DFT results

Ba2EuTaO6 [R-3] by r²SCAN -> atomic volume 15.5 Å³ per atom
HgTlSi7As [R3m] by r²SCAN+rVV10 -> atomic volume 23.4 Å³ per atom